Computed values

crystal; symmetry; method; result
Y₆RhO₁₂; R3̄; r²SCAN; volume per atom 13 Å^3/atom
TiNi₅Ge; Amm2; r²SCAN; "mass density 8.62 g/cm³; E_compound − E_competing phases 29 meV/atom; atomization energy per atom 4.91 eV atom⁻¹; density of states at the Fermi level 0.37 per eV per atom"
CsCl-type RuSi; Pm3̄m; r2SCAN+DMFT at 600 K with a fixed double counting; proportion of states on the magnetic ions at the poorer edge of the DMFT band gap, defined as 0 if the gap is absent or set by a broad band 0.00 %
PrCuO₃; R3̄c; r2SCAN+U; heat of formation -2.2 eV atom⁻¹